At the RPBE//rev-vdW-DF2 level, the reaction cyclo[C(CH(CH3)2)CH2CH2CH(CH3)CHCH]* → cyclo[C(CH(CH3)2)CH2CH2C(CH3)CHCH]* + H* on Ru(0001) (remark: not checked against measurements) shows a Δ_rE for separately adsorbed species of 0.00 eV.